Calculated properties

According to HISS, an O vacancy near the Si(001)/SiO₂ boundary (model no. 2) (5.2 Å into the amorphous SiO2 from interface 1) (remark: one site in one model; a metastable level in HSE06; the same calculation in HSE06 missed its lab check) has a +2/+1 CTL with respect to the VBM of Si of 0.67 eV.

According to HISS, V_Si near the HfSiO₄/Si(001) interface (1.8 Å into the Si from interface 1, the upper (001) face of Si against HfSiO4, at a site bonded to 4 Si) (remark: one site in one model; a metastable level in HSE06; a nearby site is lower; a lower state of another sort isn't counted; the defect moves or rebonds away from this site; its rebonding leaves an atom further out short of a bond; not converged with the cell's size; the same calculation in HSE06 missed its lab check) has a -1/-2 CTL with respect to the VBM of Si of 1.27 eV.

At the HSE06 level, a Si dangling bond (backed by two N and one O) with added O near the interface of Si4O5N2 on Si(001) (4.1 Å into the amorphous Si4O5N2 from interface 1) (remark: one site in one model; a lower structure may be missing; the passivant also bonds to other atoms; its rebonding leaves an atom further out short of a bond; this method missed its lab check) shows a +1/0 CTL with respect to the VBM of Si of 0.22 eV and a 0/-1 CTL with respect to the VBM of Si of 0.98 eV.